Simulation summary

Nb2Co3Si in P63/mmc by LDA (remark: doubtful: it includes the strain energy of another functional's geometry) -> enthalpy of formation -0.56 eV per atom